Computed values

Formula  Space group  Theory  Result
strontium lanthanum cobalt oxide Sr3LaCo2O8  Cm  r2SCAN+U  number of 5d electrons per lanthanum atom in filled states 1.2; La 5d-band center vs. VBM (occupied states) -2.59 eV; number of 4f electrons per lanthanum atom in filled states 0.2; La 4f-band center vs. VBM (occupied states) -1.80 eV; number of 3d electrons per cobalt atom in filled states 6.8; Co 3d-band center vs. VBM (occupied states) -4.42 eV
Sc5Pd2Ga5  Immm  r2SCAN meta-GGA  number of 4p electrons per gallium atom in filled states 2.5; occupied Ga 4p band center relative to the Fermi level -2.55 eV
scandium gallium silicide ScGaSi  C2/m  r2SCAN meta-GGA  number of 3d electrons per scandium atom in filled states 2.0; occupied Sc 3d band center relative to the Fermi level -2.20 eV; number of 4s electrons per gallium atom in filled states 1.1; occupied Ga 4s band center relative to the Fermi level -7.45 eV; number of 4p electrons per gallium atom in filled states 2.3; occupied Ga 4p band center relative to the Fermi level -4.28 eV
KLaFe(CN)6  P-31c  r2SCAN meta-GGA  number of 3d electrons per iron atom in filled states 6.8; Fe 3d-band center vs. VBM (occupied states) -1.42 eV; number of 2p electrons per carbon atom in filled states 2.4; C 2p-band center vs. VBM (occupied states) -3.78 eV; number of 2p electrons per nitrogen atom in filled states 3.7; N 2p-band center vs. VBM (occupied states) -3.40 eV
Rb2PbTh2Te6  C2/m  r2SCAN+rVV10  number of 4p electrons per rubidium atom in filled states 6.0; Rb 4p-band center vs. VBM (occupied states) -10.81 eV; number of 6s electrons per lead atom in filled states 2.0; Pb 6s-band center vs. VBM (occupied states) -6.86 eV; number of 6p electrons per lead atom in filled states 1.7; number of 6d electrons per thorium atom in filled states 2.4
CrMnPt6 intermetallic  P-6m2  r2SCAN meta-GGA  number of 3d electrons per chromium atom in filled states 4.9; occupied Cr 3d band center relative to the Fermi level -2.04 eV; number of 3d electrons per manganese atom in filled states 5.5; occupied Mn 3d band center relative to the Fermi level -2.86 eV; number of 5d electrons per platinum atom in filled states 9.0; occupied Pt 5d band center relative to the Fermi level -3.49 eV
Sr3Ir4Zn4 intermetallic  I-43m  r2SCAN meta-GGA  number of 5d electrons per iridium atom in filled states 8.5; occupied Ir 5d band center relative to the Fermi level -2.29 eV; number of 3d electrons per zinc atom in filled states 10; occupied Zn 3d band center relative to the Fermi level -6.96 eV
C12H12ClCuN5O6  P-1  r2SCAN+rVV10  number of 3d electrons per copper atom in filled states 9.3; Cu 3d-band center vs. VBM (occupied states) -1.97 eV; number of 2p electrons per carbon atom in filled states 2.7; C 2p-band center vs. VBM (occupied states) -5.22 eV; number of 2p electrons per oxygen atom in filled states 4.8; O 2p-band center vs. VBM (occupied states) -3.75 eV
La2Ir4InGa3 intermetallic  P-4m2  r2SCAN meta-GGA  number of 5d electrons per lanthanum atom in filled states 1.9; occupied La 5d band center relative to the Fermi level -2.94 eV; number of 4f electrons per lanthanum atom in filled states 0.2; occupied La 4f band center relative to the Fermi level -1.98 eV; number of 5d electrons per iridium atom in filled states 8.1; occupied Ir 5d band center relative to the Fermi level -2.53 eV
Cs2NbI4Br2  I4/mmm  r2SCAN+rVV10  number of 5p electrons per cesium atom in filled states 6.0; Cs 5p-band center vs. VBM (occupied states) -8.09 eV; number of 4d electrons per niobium atom in filled states 3.8; number of 5p electrons per iodine atom in filled states 5.4; I 5p-band center vs. VBM (occupied states) -2.13 eV; number of 4p electrons per bromine atom in filled states 5.3
cesium iridium bromide Cs3IrBr7  P4/mbm  r2SCAN+rVV10  number of 5p electrons per cesium atom in filled states 6.0; Cs 5p-band center vs. VBM (occupied states) -6.92 eV; number of 5d electrons per iridium atom in filled states 7.3; Ir 5d-band center vs. VBM (occupied states) -2.78 eV; number of 4p electrons per bromine atom in filled states 5.5; Br 4p-band center vs. VBM (occupied states) -1.68 eV
La8IrAg2  C2/m  r2SCAN meta-GGA  number of 4d electrons per silver atom in filled states 9.7; occupied Ag 4d band center relative to the Fermi level -5.07 eV
RbIBr4  C2/c  r2SCAN+rVV10  number of 4p electrons per rubidium atom in filled states 6.0; Rb 4p-band center vs. VBM (occupied states) -9.50 eV; number of 5p electrons per iodine atom in filled states 4.2; number of 4p electrons per bromine atom in filled states 5.4; Br 4p-band center vs. VBM (occupied states) -1.47 eV
Sc4Pd2ZnGa intermetallic  R-3m  r2SCAN meta-GGA  number of 4s electrons per gallium atom in filled states 1.3; occupied Ga 4s band center relative to the Fermi level -6.56 eV; number of 4p electrons per gallium atom in filled states 2.8; occupied Ga 4p band center relative to the Fermi level -2.32 eV
ThPtH  P21/m  r2SCAN meta-GGA  number of 6d electrons per thorium atom in filled states 2.6; occupied Th 6d band center relative to the Fermi level -3.57 eV; number of 5f electrons per thorium atom in filled states 0.6; occupied Th 5f band center relative to the Fermi level -2.62 eV; number of 5d electrons per platinum atom in filled states 8.9; occupied Pt 5d band center relative to the Fermi level -3.63 eV
AlTaCl8  Cmcm  r2SCAN+rVV10  number of 3p electrons per aluminum atom in filled states 1.5; number of 5d electrons per tantalum atom in filled states 3.3; number of 3p electrons per chlorine atom in filled states 5.3; Cl 3p-band center vs. VBM (occupied states) -1.80 eV